Simulation summary

low-density a-InGaZnO4 (ρ = 5.53 g/cm³), In atom (bonded to 6 O; 3.90 Å from the defect) at an O vacancy (charge +2; the missing O was bonded to 2 Ga and 3 Zn; nearest metals Zn at 2.1 Å, Ga at 2.2 Å, Zn at 2.4 Å, Zn at 2.4 Å and Ga at 2.8 Å) by LAK on r2SCAN geometries (remark: such values missed their lab check, which had only other elements; a learned potential made the glass; includes a lasting rearrangement of the glass) => ¹¹⁵In quadrupolar coupling constant C_Q -160 MHz